Calculated properties

compound & space group & theory & electron band mass [m₀] \\
\hline
LaCmZr2O7 & Imma & r2SCAN & 0.81 \\
Ga$_{2}$MgSe$_{3}$Te & P1 & r2SCAN+rVV10 & 0.23 \\